Calculations on Gd-155 Mossbauer data on GdO6RuSr2 (space group I4/m) with r2SCAN yield an isomer shift against a source in SmPd3 (Gd) of 0.42 mm/s, a quadrupole coupling (Gd) of -0.19 mm/s, a field gradient Vzz (Gd) of -0.42 ×10²¹ V/m² and a field gradient's asymmetry (Gd) of 0.00. With r2SCAN, we obtain for the 155Gd Mössbauer spectrum of Gd(IO3)3 (space group P21/c) an isomer shift against a source in SmPd3 (Gd) of 0.60 mm/s, a quadrupole coupling (Gd) of -4.33 mm/s, a field gradient Vzz (Gd) of -9.83 ×10²¹ V/m² and a field gradient's asymmetry (Gd) of 0.93. Calculations on the 155Gd Mössbauer spectrum of GdPdAl (space group Pnma) with r2SCAN yield an isomer shift against a source in SmPd3 (Gd) of 0.26 mm/s, a quadrupole coupling (Gd) of 4.74 mm/s, a field gradient Vzz (Gd) of 10.8 ×10²¹ V/m² and a field gradient's asymmetry (Gd) of 0.03. With r2SCAN, we obtain for Gd-155 Mossbauer data on CuEuGdS3 (space group Cmcm) an isomer shift against a source in SmPd3 (Gd) of 0.55 mm/s, a quadrupole coupling (Gd) of 1.41 mm/s, a field gradient Vzz (Gd) of 3.20 ×10²¹ V/m² and a field gradient's asymmetry (Gd) of 0.56. With r2SCAN, we obtain for Gd-155 Mossbauer data on CGd6Mg23 (space group Fm-3m) an isomer shift against a source in SmPd3 (Gd) of 0.38 mm/s, a quadrupole coupling (Gd) of -3.22 mm/s, a field gradient Vzz (Gd) of -7.31 ×10²¹ V/m² and a field gradient's asymmetry (Gd) of 0.01. Calculations on the 155Gd Mössbauer spectrum of RbGdTe4 (space group P4/nbm) with r2SCAN+rVV10 yield an isomer shift against a source in SmPd3 (Gd) of 0.61 mm/s, a quadrupole coupling (Gd) of 1.55 mm/s, a field gradient Vzz (Gd) of 3.53 ×10²¹ V/m² and a field gradient's asymmetry (Gd) of 0.01. With r2SCAN+rVV10, we obtain for Gd-155 Mossbauer data on C9H14GdN3O10 (space group P-1) an isomer shift against a source in SmPd3 (Gd) of 0.58 mm/s, a quadrupole coupling (Gd) of -2.39 mm/s, a field gradient Vzz (Gd) of -5.44 ×10²¹ V/m² and a field gradient's asymmetry (Gd) of 0.47. With r2SCAN+rVV10, we obtain for Gd-155 Mossbauer data on At2Gd2Ge (space group P-3m1) an isomer shift against a source in SmPd3 (Gd) of 0.51 mm/s and a quadrupole coupling (Gd) of 0.00 mm/s. Calculations on Gd-155 Mossbauer data on As2CuGd (space group P4/nmm) with r2SCAN yield an isomer shift against a source in SmPd3 (Gd) of 0.61 mm/s, a quadrupole coupling (Gd) of 0.97 mm/s, a field gradient Vzz (Gd) of 2.21 ×10²¹ V/m² and a field gradient's asymmetry (Gd) of 0.00. With r2SCAN, we obtain for Gd-155 Mossbauer data on CuGdPb (space group P63/mmc) an isomer shift against a source in SmPd3 (Gd) of 0.55 mm/s, a quadrupole coupling (Gd) of -1.28 mm/s, a field gradient Vzz (Gd) of -2.90 ×10²¹ V/m² and a field gradient's asymmetry (Gd) of 0.07. Calculations on the 155Gd Mössbauer spectrum of GdTi6Sn4 (space group R-3m) with r2SCAN yield an isomer shift against a source in SmPd3 (Gd) of 0.56 mm/s, a quadrupole coupling (Gd) of -3.12 mm/s, a field gradient Vzz (Gd) of -7.09 ×10²¹ V/m² and a field gradient's asymmetry (Gd) of 0.00. Calculations on the 155Gd Mössbauer spectrum of Gd(SH)S (space group P21/m) with r2SCAN yield an isomer shift against a source in SmPd3 (Gd) of 0.55 mm/s, a quadrupole coupling (Gd) of -1.19 mm/s, a field gradient Vzz (Gd) of -2.71 ×10²¹ V/m² and a field gradient's asymmetry (Gd) of 0.12. Calculations on the 155Gd Mössbauer spectrum of GdAg6O8Cl (space group Fm-3m) with r2SCAN yield an isomer shift against a source in SmPd3 (Gd) of 0.51 mm/s and a quadrupole coupling (Gd) of 0.00 mm/s. With r2SCAN, we obtain for the 155Gd Mössbauer spectrum of GdPaMn4Si4 (space group P4/mmm) an isomer shift against a source in SmPd3 (Gd) of 0.53 mm/s, a quadrupole coupling (Gd) of -1.56 mm/s, a field gradient Vzz (Gd) of -3.54 ×10²¹ V/m² and a field gradient's asymmetry (Gd) of 0.81. Calculations on Gd-155 Mossbauer data on Gd2Li6N6U (space group P-31m) with r2SCAN yield an isomer shift against a source in SmPd3 (Gd) of 0.45 mm/s, a quadrupole coupling (Gd) of 5.79 mm/s, a field gradient Vzz (Gd) of 13.2 ×10²¹ V/m² and a field gradient's asymmetry (Gd) of 0.00. Calculations on Gd-155 Mossbauer data on CGd2Sc2Si2 (space group I4/mmm) with r2SCAN yield an isomer shift against a source in SmPd3 (Gd) of 0.45 mm/s, a quadrupole coupling (Gd) of -7.19 mm/s, a field gradient Vzz (Gd) of -16.3 ×10²¹ V/m² and a field gradient's asymmetry (Gd) of 0.01.